Simulation summary

Nb4KO5F in P4/mmm, shear strain of +1.8% between the [100] and [001] directions / DFT (PBEsol) / electronic density of states near the Fermi level (within about 0.4 eV): 0.237 states/eV per atom / strain energy per atom: 0.724 meV per atom / shear stress component: 0.995 GPa
Hf3TiSe4Te4 in P3m1 / rVV10 / electronic density of states near the Fermi level (within about 0.4 eV): 0.294 states/eV per atom